First-principles data

When an ordered monolayer of the alkyne C8H6 (R-C≡CH → RCC* + ½ H2, R = phenyl) on bare Co(0001) (3.81 molecules per nm², 2 per cell) is calculated with r2SCAN+rVV10 on rev-vdW-DF2 geometries (remark: not checked against measurements; uncertain by about 0.2 μB), the m_spin(coated FM slab) − m_spin(uncoated FM slab) is -0.5 μB per molecule.